Computed values

According to r²SCAN, scandium trialuminide (space group Pm3̄m) (Cu3Au-type (L1_2), tensile loading in the [221] direction, zero transverse and shear stresses) has a stiffness of the softest long-wavelength acoustic wave (at 15% tensile strain) of 7.0 GPa.
According to r²SCAN, a pair made of a C dopant on an As site and a H interstitial defect in aluminum arsenide (charge -2, C2v symmetry, local vibrational mode: the 4th highest of 14) has an isotope shift of the harmonic wavenumber (¹³C in place of ¹²C at the defect's C) of -21.9 cm-1.
At the r²SCAN level, vacancy-assisted Pd migration in AlTi₂C (space group P6₃/mmc) (substitutional on the Al site, paired with V_Al) shows a magnetic moment of Pd (at the transition state) of 0.08 μB, a relaxation volume (at the transition state) of 1.1 Å³, a shortest Pd-Al distance (at the transition state) of 2.54 Å and a shortest Pd-Ti distance (at the transition state) of 2.75 Å.
According to RPBE at r2SCAN's lattice, a pair made of a C dopant on a Si site and a Cu interstitial defect in α-quartz silica (space group P3₂21) (charge 0, C1 symmetry, local vibrational mode: the 2nd highest of 3, mainly a stretch of O-C) (remark: its lab check passed, but had no case like this) has a harmonic wavenumber of 1358 cm-1.
According to r2SCAN on r2SCAN+rVV10 geometries, the adsorbed product of the step O-AlCl2* + H2O → O-AlCl(OH)* + HCl (earlier: AlCl3 monomer binds at O-H and loses Cl as HCl) on hydroxylated h-La₂O₃(0001) with 10.0 OH nm⁻² (surface coverage 0.83 nm⁻²) (remark: one of several forms of this termination; the surface is metastable, as it has a lower form; the product may have lower forms) has a shift of the vacuum level by the adsorbate (relative to the adsorbate-free surface) of 0.68 eV.
At the transition-state theory with Eckart tunneling on PW6B95-D3(BJ)//ωB97X-D3(BJ) level, ZrHF₃ + SiH₄ → ZrH₂F₂ + SiH₃F (gas-phase ligand exchange) (remark: not checked against measurements) shows a log10 of the rate constant in cm³ molecule⁻¹ s⁻¹ (100 °C, high-pressure limit) of -26.1, a log10 of the rate constant in cm³ molecule⁻¹ s⁻¹ (200 °C, high-pressure limit) of -23.4, a log10 of the rate constant in cm³ molecule⁻¹ s⁻¹ (300 °C, high-pressure limit) of -21.6 and a log10 of the rate constant in cm³ molecule⁻¹ s⁻¹ (400 °C, high-pressure limit) of -20.3.
According to DD-PBE0 on HSE06 geometries, a pair made of an Al dopant on a Mg site and a Ti dopant on a Mg site in magnesium oxide (+1 charge state, total spin 1, close to C2v) has a net spin on all the Al atoms of 0.00 electrons, a net spin on all the Mg atoms of 0.06 electrons, a net spin on all the O atoms of 0.25 electrons and a net spin on all the Ti atoms of 1.69 electrons.
At the r²SCAN level, BeSe (space group F-43m) (in tension along [110], other stresses relaxed) shows a transverse strain (along [001], at 15% tensile strain) of -6.3 %, a transverse strain (along [001], at 17.5% tensile strain) of -7.3 %, a transverse strain (along [001], at 20% tensile strain) of -8.4 %, a transverse strain (along [001], at 22.5% tensile strain) of -9.5 %, a transverse strain (along [001], at 25% tensile strain) of -10.4 % and a transverse strain (along [001], at 27.5% tensile strain) of -11.5 %.
According to r2SCAN on HSE06 geometries, a pair made of an Al dopant on a Zr site and a W dopant on a Hf site in HZO (space group Pc) (polar orthorhombic phase, Hf and Zr in alternate (001) planes, charge +2, spin 1/2, about C1 symmetry, nucleus: Hf with 7 O at 2.00 to 2.31 Å, 2.28 Å from the atom with the most spin) (remark: the isotropic part lacks core polarization) has an isotropic ¹⁷⁷Hf hyperfine coupling a of -11.0 MHz and an axial ¹⁷⁷Hf hyperfine coupling b (A∥ = a + 2b) of -0.36 MHz.
According to ωB97M-V/SMD//B3LYP-D4, the aqueous cleavage of the Si-O bond of Si(CH3)2(OH)-OSi(OH)3 (a cluster model of a low-k organosilicate) by F⁻ with NH4⁺ (3 further explicit waters, etchant at 1 mol/L, its parts already together, associative path) (remark: this method missed its lab check) has a Gibbs energy barrier at 25 °C (largest rise from the reactants or any minimum reached first) of 69.2 kJ/mol and a log10 of the Eyring rate per bond in s⁻¹ (25 °C, 1 mol/L of preassociated etchant) of 0.7.
At the LAK on r2SCAN geometries level, a Zn atom (bonded to 4 O and 1 H; to 4 O without the defect; 1.82 Å from the defect) at interstitial H (charge -1; as H on metal; nearest metals Zn at 1.6 Å, Zn at 1.8 Å, Ga at 2.9 Å, Zn at 3.2 Å and Zn at 3.3 Å) in amorphous GaZnO_x (Ga/Zn = 1/1) (remark: such values missed their lab check; a learned potential made the glass; usually not the lowest form at this charge) shows a quadrupole coupling C_Q of ⁶⁷Zn of 7.7 MHz.
At the r²SCAN level, (0001) cleavage with Ge replacing Ru atoms at the fracture plane in ruthenium (space group P6₃/mmc) (Ge at the cleaved surface after relaxation, Ge areal density 3.95 nm⁻², i.e. 1 per 4 in-plane primitive cells, uncharged cell, interlayer spacing 2.13 Å at the cut) (remark: r2SCAN probably overstates the clean faces' magnetism) shows a Bader charge of Ge of 0.10 e, a shortest Ge-Ru distance of 2.711 Å and a height of Ge above the outermost host atom of 0.19 Å.
At the r2SCAN+rVV10 level, the band of the skeletal bend at CH bonded to two C and two Mo (mixed with the Mo-C stretch of CH bonded to two C and Mo; the lower in wavenumber of 2 such; 2 modes per cell) at the reacting site after the step aniline → NHPh* + H* (aniline dissociates at a bond to H) on Mo(110) (clean) (in-plane cell area of 1.1 nm²) (remark: the product may have lower forms) shows a share of the named motion in the band of 35 %.
According to r²SCAN, an O atom (bonded to 3 Ga; 3.60 Å from the defect) at interstitial H (charge +1; as a hydroxyl; nearest metals Ga at 2.5 Å, Ga at 2.6 Å, Ga at 2.6 Å, Ga at 2.7 Å and Ga at 3.3 Å) in amorphous Ga-Zn oxide (Ga:Zn = 5:1) (remark: such values missed their lab check; a learned potential made the glass; includes a lasting rearrangement of the glass) has a quadrupole coupling C_Q of ¹⁷O of -4.71 MHz and a field-gradient asymmetry η of 0.78.
At the r2SCAN+rVV10 level, the reaction O-H* + TiCl4 → O-TiCl3* + HCl (first ligand exchange) on hydroxylated monoclinic HfO2(001), with 7.6 bridging OH per nm² (1.06 nm² cell) shows a highest occupied level of the slab (before the step, relative to vacuum) of -7.11 eV, a lowest unoccupied level of the slab (before the step, relative to vacuum) of -2.31 eV, a highest occupied level of the slab (after the step, with any gaseous product gone, relative to vacuum) of -7.97 eV and a lowest unoccupied level of the slab (after the step, with any gaseous product gone, relative to vacuum) of -4.43 eV.
At the HSE06 (relaxed in HSE06) level, Cl interstitial in low-density amorphous InGaZnO₄ (4.75 g/cm³) (where at charge -1 it settles as chloride, Cl forming a 2.42 Å bond to Zn and a 2.66 Å bond to In, Fermi level at the bottom of the conduction band, ½Cl₂ as the reference state) (remark: a learned potential made the glass; not checked against measurements; one site in one model; includes a lasting rearrangement of the glass) shows a formation energy (charge -1) of -1.77 eV.
At the HISS level, zinc on the aluminum site near the interface of a-Al₂O₃ on a-InGa₃Zn₂O₈ (0.2 Å into the amorphous InGa3Zn2O8 from interface 1, at a site bonded to 5 O, Fermi level at the VBM of amorphous InGa3Zn2O8, against hcp Zn and fcc Al) (remark: one site in one model; a hybrid's energy for a metal is a doubtful reference; not checked against measurements) shows a formation energy (charge +1) of 4.91 eV, a formation energy (charge 0) of 6.83 eV and a formation energy (charge -1) of 8.02 eV.
According to r2SCAN on HSE06 geometries, a pair made of an Al dopant on a Si site and a Be dopant on a Si site in 4H-silicon carbide (4H polytype, charge 0, spin 1/2, on the hexagonal site of Si and the quasi-cubic site of Si, about Cs symmetry, nucleus: C with 3 Si at 1.86 to 1.87 Å and 1 Be at 2.10 Å, with the most spin, mean of 2 alike) (remark: the ground state is unsure; may be spin-contaminated) has a net spin on the atom (in its Voronoi cell) of 0.317 electrons.
At the PBEsol on HSE06 geometries level, a Pd dopant on an Al site in alpha-aluminum oxide (charge -2, spin 1/2, about C1 symmetry, nucleus: O with 3 Al at 1.78 to 1.89 Å and 1 Pd at 2.07 Å, 2.07 Å from the atom with the most spin) shows an isotropic ¹⁷O hyperfine coupling a of -36.5 MHz, an axial ¹⁷O hyperfine coupling b (A∥ = a + 2b) of -14.1 MHz, a quadrupole coupling eQVzz/h of ¹⁷O of 1.56 MHz and a net spin on the atom (in its Voronoi cell) of 0.084 electrons.
According to r²SCAN, interstitial copper at the 30° Shockley partial with an antimony core in aluminum antimonide (space group F4̄3m) (Burgers vector 1/6⟨112⟩, line along ⟨110⟩, glide plane (111), core structure: glide set, with its core atoms paired along the line, one defect per 17.5 Å of line) has a distance from Cu to its nearest atom (in the bulk, charge +1) of 2.62 Å and a Löwdin charge of Cu (in the bulk, charge +1) of 0.74 e.
At the HSE06 level, a Co dopant on a Zr site in m-zirconium dioxide (charge 0, spin 5/2, about C1 symmetry, nucleus: O with 1 Co at 1.84 Å and 2 Zr at 2.11 to 2.18 Å, 1.84 Å from the atom with the most spin) shows an isotropic ¹⁷O hyperfine coupling a of -17.3 MHz, an axial ¹⁷O hyperfine coupling b (A∥ = a + 2b) of 3.39 MHz, a quadrupole coupling eQVzz/h of ¹⁷O of -1.81 MHz, a field-gradient asymmetry η of 0.87, a net spin on the atom (in its Voronoi cell) of 0.311 electrons and a net s spin on the atom (in its PAW sphere) of 0.012 electrons.
At the PBE0-D3(BJ)/SMD//B3LYP-D4 with no outer waters level, the aqueous conversion of [V(C3H2O4)(H2O)4]⁺ (octahedral, triplet, ligand bound by 2 carboxyl O) to [V(C3H3O4)(OH)(H2O)4]⁺ (octahedral, triplet, ligand bound by 1 carboxyl O, protonated at carboxyl O) (balanced by liquid water; ligand, in any protonation state: malonate) (remark: not checked against measurements) shows a standard Gibbs energy change at 25 °C of 15.9 kJ/mol.
According to LAK with a full core hole on r2SCAN geometries, an O atom (neighbours In at 2.08 Å (which has 6 O), In at 2.16 Å (6 O), In at 2.18 Å (6 O)) in amorphous In-Ga-Zn oxide (In:Ga:Zn = 2:3:1) (defect-free, quenched sample 1, 1 eV broadening, energy scale calibrated to ZnO's measured peak) (remark: not checked against measurements; a learned potential made the glass) has a peak cross-section of the O K-edge absorption (1st of 2 peaks) of 0.98 Mb and a peak cross-section of the O K-edge absorption (2nd of 2 peaks) of 0.74 Mb.
At the r2SCAN+rVV10 level, layered hexagonal (held flat) ZnO with S on 8.33% of the anion sites (Zn₄₈O₄₄S₄ supercell, cell shape and volume relaxed to zero stress) shows a mean Bader charge of Zn of 1.28 e, a mean Bader charge of O of -1.31 e and a mean Bader charge of S of -1.01 e.